Computed values

alpha-Ga, no spin | r2SCAN | formation enthalpy: 0.00 eV/atom
monoclinic LaCu₃O₆ (#11) | r2SCAN | formation enthalpy: -1.42 eV/atom
cubic YB₃C₃ (#223) | r2SCAN | formation enthalpy: -0.11 eV/atom
tetragonal ScNb₂Pd (#99) | r2SCAN | formation enthalpy: -0.20 eV/atom